compound & space group & system & functional & remark & energy of formation [eV] \\
\hline
Fe2AlB2 & Cmmm & neutral Al-on-Fe antisite, 25-atom cell, from the pure elements & SevenNet-0 (machine-learned potential) & - & 0.85 \\
In$_{2}$Bi & No. 187 & neutral indium monovacancy (VIn) (11-fold site), 27-atom cell, Bi-rich & SevenNet-l3i5 (machine-learned potential) & - & 0.36 \\
CoBi & P63/mmc & neutral Co vacancy, 32-atom cell, Co-rich & r²SCAN & - & -0.75 \\
WVS3Se & P3m1 & neutral S-on-W antisite, 24-atom cell, from the pure elements & PBE+D3(BJ) & - & 6.11 \\
MgCdGe2As4 & I-4 & neutral Ge-on-Mg antisite, 32-atom cell, from the pure elements & PBE & doubtful & 1.84 \\
In$_{2}$Ga$_{3}$N$_{5}$ & No. 5 & neutral nitrogen monovacancy (VN) (site 2 of 3), 30-atom cell, from the pure elements & MACE-MPA-0 (machine-learned potential) & - & 2.00 \\
alpha-Ge & - & neutral hydrogen in an interstitial position ($\mathrm{H_{i}}$), 32-atom cell, from the pure elements & MACE-MPA-0 (machine-learned potential) & - & 1.16 \\
LiCuIn$_{2}$Se$_{4}$ & No. 82 & neutral copper-on-indium antisite defect (CuIn) (site 2 of 2), 32-atom cell, from the pure elements & RPBE+D3 & doubtful: it includes the strain energy of another functional's geometry & 2.06 \\